Ni_4 on bare Si(100)-p(2×2) with tilted (buckled) dimers (most stable configuration found, no reaction with the surface) was studied in r2SCAN+rVV10 (remark: this method missed its lab check; may include a change of the surface itself; an atom lies within the surface; the lowest form lies wholly beneath the top layer; rests on an intact structure that is metastable against reacting with the surface; the flat form may be barely stable, or a saddle; the flat form isn't level), where its energy per atom to break the cluster up completely into isolated adatoms on the surface equals -0.49 eV.